Computed values

WMo (space group Fd-3m) by DFT (r2SCAN) => modulus of elasticity in shear 145 GPa, elastic modulus 375 GPa
Ca2Hg11Pb5 (space group P3m1) by isotropic Eliashberg theory in PBEsol => Tc (isotropic Migdal–Eliashberg) 2.7 K